[r2SCAN] Zr4NS5 in C2/m: resistivity times mean free path along worst axis = 120 ×10⁻¹⁶ Ω m²
[r2SCAN] Ca2Pd4SnSi3 in P-4m2, tetragonal: resistivity times mean free path along worst axis = 38.4 ×10⁻¹⁶ Ω m²
[r2SCAN] Ta3Fe8In in P3m1, trigonal: resistivity times mean free path along worst axis = 23.7 ×10⁻¹⁶ Ω m², spin polarisation of current = -12 %
[r2SCAN] Sc2FeCo2 in Immm: resistivity times mean free path along worst axis = 32.6 ×10⁻¹⁶ Ω m²
[r2SCAN] TaPt8Ga2 in C2/m, monoclinic: resistivity times mean free path along worst axis = 20.7 ×10⁻¹⁶ Ω m²
[r2SCAN] Mg2InAl in P4/mmm, tetragonal: resistivity times mean free path along worst axis = 9.94 ×10⁻¹⁶ Ω m²
[r2SCAN] NiRu3Al4 in Pmmm, orthorhombic: resistivity times mean free path along worst axis = 14.6 ×10⁻¹⁶ Ω m²
[r2SCAN] CeNi2Sb2 in P4/nmm, tetragonal: resistivity times mean free path along worst axis = 36.0 ×10⁻¹⁶ Ω m²
[r2SCAN] Pd7CuP2 in I4/mmm, tetragonal: resistivity times mean free path along worst axis = 14.5 ×10⁻¹⁶ Ω m²
[r2SCAN] ZrRh6Ga5 in Cmmm: resistivity times mean free path along worst axis = 36.1 ×10⁻¹⁶ Ω m²
[r2SCAN] CaAuZn5 in Pnma, orthorhombic: resistivity times mean free path along worst axis = 46.9 ×10⁻¹⁶ Ω m²
[r2SCAN] YMgPd6 in P4/mmm: resistivity times mean free path along worst axis = 12.1 ×10⁻¹⁶ Ω m²